Computed values

I-42d MgGeP2(001) on I-42d MgGeAs2(001), fit 4 | r2SCAN+rVV10 with dielectric-dependent hybrid r2SCAN band edges (remark: not checked against measurements) | valence band offset (MgGeP$_2$ relative to MgGeAs$_2$): -0.53 eV | conduction band offset (MgGeP$_2$ relative to MgGeAs$_2$): 0.05 eV
CdS(0001) covered by WB | r2SCAN | interfacial energy per unit area (γ$_{int}$): 1.62 J m⁻²
cubic CuI(110)/Sr$_3$GeO(100) | r2SCAN+rVV10 | work of separation: 1.25 J m⁻² | shortest interatomic distance across the interface: 2.21 Å | potential step due to the interface dipole: 1.39 eV
Y$_2$SiO$_5$(10$\bar{1}$) on a BaSiF$_6$(11$\bar{2}$0) substrate | r2SCAN+rVV10 with HSE06 band edges | valence band offset (Y$_2$SiO$_5$ relative to BaSiF$_6$): 2.53 eV | conduction band offset (Y$_2$SiO$_5$ relative to BaSiF$_6$): -1.23 eV
GdScO$_3$(110)/AlInN$_2$(010) [wurtzite (10-10)] | r2SCAN+rVV10 | work of separation: 1.62 J m⁻² | shortest interatomic distance across the interface: 2.18 Å | potential step due to the interface dipole: -2.08 eV
Pm-3m LaMg(110) on Pm-3m LaAlO3(110) | r2SCAN+rVV10 with HSE06 band edges (remark: this method failed a lab check: a barrier's change between two metals on one substrate) | electron Schottky barrier: 0.49 eV | hole Schottky barrier: 4.38 eV
crystalline IrRu/a-ZrO$_2$ interface, interfacial oxygen 2 nm⁻² | r2SCAN (remark: a learned potential made the glass; this method failed its lab check) | effective work function (EWF): 5.064 eV
Fm-3m NbN(100) on Fdd2 TiP2S6(110) | r2SCAN+rVV10 (remark: this method failed a lab check: work of separation) | work of separation: 0.99 J m⁻²
Cmc21 SrBi2Ta2O9(100) on F-43m BeTe(100) | r2SCAN+rVV10 | work of separation: 1.71 J m⁻² | shortest interatomic distance across the interface: 1.55 Å | potential step due to the interface dipole: -1.07 eV
RuAl(110)/Cu$_2$O(110) interface | r2SCAN+rVV10 with HSE06 band edges (remark: this method failed a lab check: a barrier's change between two metals on one substrate) | electron Schottky barrier: 0.99 eV | hole Schottky barrier: 0.96 eV
Si(100) covered by CoSi$_2$, with segregated Ir | r2SCAN with HSE06 band edges (remark: this method failed its lab check) | electron Schottky barrier: 0.68 eV | hole Schottky barrier: 0.44 eV
crystalline Ti$_3$HfN$_4$/a-HfSiO$_4$ interface | r2SCAN with HSE06 band edges (remark: a learned potential made the glass; doubtful) | hole Schottky barrier: 4.937 eV
Cu(110)/Nb$_2$O$_5$(100) | r2SCAN+rVV10 (remark: this method failed a lab check: work of separation) | work of separation: 1.04 J m⁻²
Ga(010) on ZrO2(110) (polar orthorhombic hafnia structure) | r2SCAN+rVV10 with HSE06 band edges | electron Schottky barrier: 1.81 eV
MgGeP$_2$(001) on a cubic CdS(100) substrate | r2SCAN+rVV10 with HSE06 band edges (remark: not checked against measurements) | valence band offset (MgGeP$_2$ relative to CdS): 0.43 eV | conduction band offset (MgGeP$_2$ relative to CdS): 0.41 eV
crystalline Ta/a-Al$_2$O$_3$ interface, interfacial oxygen 2 nm⁻² | r2SCAN with HSE06 band edges (remark: a learned potential made the glass; doubtful) | hole Schottky barrier: 4.174 eV